DFT results

At the HSE06 hybrid DFT level, Na2HgSiO4 [#82] (remark: or more) shows a HSE06 minimum direct CB1–CB2 splitting near the CBM of 3 eV.